Calculated properties

Task: estimate the HSE06 result for the Ag2AsBaBi (100) surface [P4/nmm] (7.0 Å thick film).
Answer: computed band gap 0.00 eV

Q: What does r2SCAN give for a neutral native Rb interstitial (Rb_i) in β-rubidium silanide (supercell size: 30 atoms, reference: pure elements)?
A: The defect formation energy is 1.68 eV.